Calculated properties

According to B3LYP-D4/C-PCM, the second intermediate in the aqueous oxidation of the Ge-Sn bond of GeF3-SnH3 (a cluster model of GeSn) by HO2⁻ (3 further explicit waters, etchant at 1 mol/L, multistep oxidation; at this point: adduct) has a Ge–Sn(leaving group) distance of 2.639 Å.